According to r²SCAN, Ti3MoRh2 in P4/mmm has an interband ε2 (3 eV) of 19 and an interband ε2 (5 eV) of 13.
At the r²SCAN level, FePdPt2 in R3m shows an interband ε2 (3 eV) of 14 and an interband ε2 (5 eV) of 5.7.